Computed values

| Crystal | Symmetry | Case | measured | Functional | Remark | Result |
|---|---|---|---|---|---|---|
| Pb3ZrTi2O9 (lead zirconium titanium oxide) | Pm | - | - | TPSS | doubtful: it includes the strain energy of another functional's geometry | formation energy from the elements -2.41 eV/atom |
| WMo4Rh5 intermetallic | P4/mmm | - | - | optPBE-vdW | - | average DOS within approximately ±0.4 eV of the Fermi level 0.691 states/eV per atom |
| MgZr3Co2 intermetallic | P4/mmm | (101) slab, 11.8 Å film | - | EAM (force field) | - | surface energy γ 1.79 J m⁻² |
| La2Zn3InAl4 | P-4m2 | neutral In-on-Zn antisite (4-fold site), 30-atom cell | - | DFT (r2SCAN) | doubtful | average DOS within approximately ±0.4 eV of the Fermi level 0.244 states/eV per atom |
| Ta2WAl intermetallic | P4/mmm | (110) slab, 4.7 Å film | - | vdW-DF3-opt2 | - | calculated bandgap energy 0.00 eV |
| V8Au intermetallic | I4/mmm | (100) slab, 4.4 Å film | - | hybrid DFT (HSE06) | doubtful: it includes the strain energy of another functional's geometry | surface energy γ 3.01 J m⁻² |
| Zr2InAl intermetallic | P4/mmm | - | - | DFT (r2SCAN) | - | unit-cell edge length a 3.074 Å; lattice constant c 8.707 Å |
| Zr6FeSb2 | P31m | - | - | DFT (LDA) | - | average DOS within approximately ±0.4 eV of the Fermi level 0.993 states/eV per atom |
| PuNiC2 (plutonium nickel carbide) | Amm2 | - | - | DFT (PBEsol) | - | atomic volume 12.0 Å^3/atom |
| YSc2Al3N6 | P-3m1 | Hf substituting for Sc, 1 in 8 | - | r2SCAN+rVV10 | - | calculated widest DOS gap near the Fermi level EF 0.235 eV; calculated electronic gap between occupied and empty levels 0.000 eV |
| UFe5Si3 (uranium iron silicide) | P4/mmm | Ge_Si center (8-fold site), 1 in 12 | - | DFT (PBEsol) | doubtful | average DOS within approximately ±0.4 eV of the Fermi level 1.064 states/eV per atom; DOS spin polarization near EF -31.44 %; total spin magnetic moment of the cell 11.35 Bohr magnetons; highest spin moment of any atom 2.331 Bohr magnetons |
| BaZn2Al5 intermetallic | Immm | - | - | PET-MAD-S 1.6 (machine-learned potential) | - | bulk modulus B0 63 GPa |
| Zr3FeCu intermetallic | C2/m | (100) slab, 15.7 Å film | - | r2SCAN+rVV10 | - | WF 2.93 eV |
| In4TeS3 | Pm | - | - | DFT (PBEsol) | - | mh* (harmonic average over directions) 0.377 m_0; Voigt–Reuss–Hill shear modulus 19.76 GPa; Young's modulus (Voigt–Reuss–Hill average) 49.34 GPa; highest Γ-point phonon frequency of the simulation cell 300.3 1/cm; ν_VRH 0.249; isotropic aggregate VP 3.243 km/s |
| Cd2OSe(110) surface | Cmc2_1 | 10.8 Å film | - | DFT (r2SCAN) | doubtful: the cells may differ in a second way, such as a distortion that only some of them made, so their differences needn't come from the stated change | EA 4.76 eV |
| 1T-VSe2 | - | P_Se center, 1 in 18 | - | r2SCAN+D3(BJ)-ATM | - | average DOS within approximately ±0.4 eV of the Fermi level 0.509 states/eV per atom; DOS spin polarization near EF 67.62 %; total spin magnetic moment of the cell 8.906 Bohr magnetons; highest spin moment of any atom 1.286 Bohr magnetons |
| Fe4Sb4Se3S | P1 | - | - | DFT (PBEsol) | doubtful | mh* (harmonic average over directions) 0.826 m_0 |
| RbTlS (rubidium thallium sulfide) | P3m1 | I_S center, 1 in 9 | - | DFT (r2SCAN) | doubtful | substitution energy 0.57 eV |
| Mg2VI6 (magnesium vanadium iodide) | P-31m | - | - | PET-OMat-S+D3(BJ) (machine-learned potential) | - | formation energy from the elements -1.16 eV/atom |
| BaOs4Sb12 (barium osmium antimonide) | Im-3 | neutral V_Os center, 34-atom cell, from the pure elements | - | SCAN+rVV10 | doubtful: it includes the strain energy of another functional's geometry | formation enthalpy 1.26 eV |
| VSn3S6Se2 | Cm | neutral Cu interstitial, 24-atom cell | - | DFT (r2SCAN) | - | maximum atomic displacement in the host lattice 0.227 Å |
| CdS (cadmium sulfide) | R3m | (11-20) slab, 8.2 Å film | CdS (P63mc): electron affinity 4.5 eV (n-type) | r2SCAN+D3(BJ)-ATM | - | EA 4.12 eV |
| HgZn2S3 (mercury zinc sulfide) | Cmc2_1 | - | - | DFT (PBEsol) | - | atomic volume 21.1 Å^3/atom |
| NbW2MoS8 (niobium tungsten molybdenum sulfide) | Imm2 | - | - | r2SCAN+D3(BJ) | - | unit-cell edge length a 3.213 Å; unit-cell parameter b 24.43 Å; lattice constant c 5.566 Å |
| Hf5In | P-62m | (10-10) surface, 14.1 Å film | - | hybrid DFT (HSE06) | - | average DOS within approximately ±0.2 eV of the Fermi level 0.635 states/eV per atom |
| TiCu3AgAl intermetallic | Amm2 | - | - | DFT (PBEsol) | - | average DOS within approximately ±0.4 eV of the Fermi level 0.341 states/eV per atom; excess enthalpy over a mechanical mixture of Cmmm TiCu4Al and Cmmm TiAg4Al 38.43 meV/atom |
| LaYTl2S4 (lanthanum yttrium thallium sulfide) | P2/m | Se_S center (next to 2 La, 3 Tl and 1 Y), 1 in 16 | - | hybrid DFT (HSE06) | - | calculated widest DOS gap near the Fermi level EF 2.209 eV; calculated electronic gap between occupied and empty levels 2.209 eV |
| Mn3Co intermetallic | - | (0001) slab, about 8 Å thick, with Ir for the outermost Co | - | DFT (LDA) | - | average DOS within approximately ±0.2 eV of the Fermi level 1.177 states/eV per atom |
| La6BiSbO6 | Cm | - | - | DFT (PBEsol) | - | mh* (harmonic average over directions) 0.303 m_0; excess enthalpy over a mechanical mixture of C2/m La3BiO3 and C2/m La3SbO3 0.410 meV/atom |
| Rb3K2CuSb2 | R-3m | Ba substituting for Rb (next to 3 Cu, 4 K, 4 Rb and 3 Sb), 1 in 12 | - | DFT (LDA) | doubtful: it includes the strain energy of another functional's geometry | substitution energy 0.24 eV |
| KInS (potassium indium sulfide) | Cmcm | (001) slab, 9.0 Å film | - | TM | - | ionisation energy 3.81 eV |
| Ag2TeS2Se(010) surface | Cmc2_1 | 8.4 Å film | - | hybrid DFT (HSE06) | - | calculated direct band gap 2.349 eV |